Compound; Symmetry; Functional; Remark; Result
CoPt; I41/amd, No. 141; SevenNet-l3i5 (machine-learned potential); without LO-TO splitting; ω_max(Γ) 175 cm⁻¹
Hf2ZrNbS8; P3m1; DFT (PBEsol); -; N(E) within ~0.4 eV of E_F 0.232 states/eV per atom